substrate-free SnO2 film (tetragonal rutile, P42/mnm) with (100) orientation and 6 layers of cations, 2×1 lateral supercell (A = 30 Å²), top and bottom surfaces each carrying 3 HF; r2SCAN+rVV10 (remark: not checked against measurements); mean bond length in cation layer 1 (counted from the surface, mean of both faces) 2.041 Å; mean bond length in cation layer 2 (counted from the surface, mean of both faces) 2.060 Å; mean bond length in cation layer 3 (counted from the surface, mean of both faces) 2.060 Å